Simulation summary

[r2SCAN] hexagonal Ge2La(10-11) slab in P6/mmm, no. 191: work function = 3.80 eV
[r2SCAN] orthorhombic Be36C36N71P in Fmm2, no. 42: electronic permittivity by r2SCAN = 3.56
[r2SCAN+U+rVV10] triclinic O4TiV2 in P-1, no. 2: density = 4.80 g/cm³, energy above competing phases = 52 meV/atom
[r2SCAN] hexagonal Al3CZr5 in P63/mcm, no. 193: formation energy = -0.57 eV/atom
[PET-MAD, on structures that it relaxed and DFT didn't] RhCu3 in I4/mmm, (112) surface (remark: on (112), O next to Cu, H to Rh): barrier to splitting gaseous H2O by a learned potential, which relaxed the structures = 0.44 eV, barrier to splitting adsorbed H2O by a learned potential, which relaxed the structures = 0.84 eV, transition-state energy for splitting H2O by a learned potential, which relaxed the structures = 0.44 eV
[a search for hops corrected in HSE06 (with a learned potential, which alone relaxed some or all structures)] double perovskite CoMnNd2O6, ion: O, by: vacancy, directions: 3 (remark: here with no correction for the supercell's size): migration barrier for O by vacancies in all three directions, by HSE06 = 1.07 eV
[HSE06] RbBC4N4 in I41/a: calculated band gap = 7.22 eV
[r2SCAN] hexagonal AlNTi2(10-10) slab in P63/mmc, no. 194: adsorption energy of CO by r2SCAN = -1.661 eV
[r2SCAN] monoclinic BN3Ti4 in C2/m, no. 12: bulk modulus = 266 GPa
[the study of doping limits (r2SCAN, against HSE06's band edges)] Cu3Ga3Te4Se2 in C2: n-type doping limit below the conduction-band bottom = 0.56 eV, p-type doping limit above the valence-band top = -0.27 eV
[HSEsol] monoclinic Be8BiSb15Si8 in C2, no. 5: formation energy = 0.03 eV/atom
[the study of a defect (r2SCAN, against HSE06's band edges, with one trapped carrier's self-interaction removed)] 3C-SiC in F-43m, Ga on Si's site: defect's formation energy in mid-gap, under the growth that favours it = 1.76 eV
[r2SCAN] V5Se4 in C2/m: formation energy = -0.88 eV/atom
[r2SCAN] tetragonal As3STb4 in I4/mmm, no. 139: shear modulus = 61 GPa, Young's modulus = 148 GPa
[the study of doping limits (r2SCAN, against HSE06's band edges)] rhombohedral Cd4O5Zn in R3m, no. 160: n-type doping limit below the conduction-band bottom = -2.12 eV, p-type doping limit above the valence-band top = 0.78 eV
[r2SCAN] monoclinic Ga3Mg2Pd in Cm, no. 8: bulk modulus = 78 GPa